DFT results

1. HBr adsorbed on TiN(111), with a full layer of F in the places of the next N, coverage 1.08 per nm², intact: r2SCAN+rVV10 (remark: an idealized termination) shortest nonbonded H···F distance between adsorbate H and surface F 2.22 Å, largest adsorption-induced change in Br-H bond length 0.003 Å